Calculated properties

Task: estimate the DFT (PBEsol) result for Ni3GeS (space group Pmc21).
Answer: formation energy per atom -0.38 eV atom⁻¹

Task: estimate the optB86b-vdW result for BeHfTe (space group Cmcm).
Answer: formation energy per atom -0.58 eV atom⁻¹